DFT results

According to r2SCAN+rVV10, the band of the torsion of OH bonded to Si (one mode per cell) at the reacting site before the step O-HfCl(OH)2* + H2O → O-Hf(OH)3* + HCl (earlier: HfCl4 binds at O-H and loses Cl as HCl, then H2O replaces the grafted group's Cl with OH, releasing HCl (twice)) on α-cristobalite SiO2(101) with 4.9 single silanols per nm² (1.6 nm² cell) has a share of the assigned vibration in the band of 76 %.